First-principles data

formula & space group & method & result \\
\hline
Ca11Fe2N10 & Cm, #8 & r²SCAN & root-mean-square displacement of Ca along one axis at 0 K 0.050 Å; root-mean-square displacement of Fe along one axis at 0 K 0.040 Å; root-mean-square displacement of N along one axis at 0 K 0.062 Å \\
ScPtZn & Cmcm, #63 & r²SCAN & root-mean-square displacement of Sc along one axis at 0 K 0.045 Å; root-mean-square displacement of Pt along one axis at 0 K 0.032 Å; root-mean-square displacement of Zn along one axis at 0 K 0.045 Å \\
Cs3ZnH5 & I4/mcm & r²SCAN & root-mean-square displacement of Cs along one axis at 0 K 0.054 Å; root-mean-square displacement of Zn along one axis at 0 K 0.057 Å; root-mean-square displacement of H along one axis at 0 K 0.172 Å \\
ordered Mg0.5Zn0.5Se & P-4m2, #115 & r2SCAN+rVV10 & root-mean-square displacement of Mg along one axis at 0 K 0.060 Å; root-mean-square displacement of Zn along one axis at 0 K 0.050 Å; root-mean-square displacement of Se along one axis at 0 K 0.044 Å \\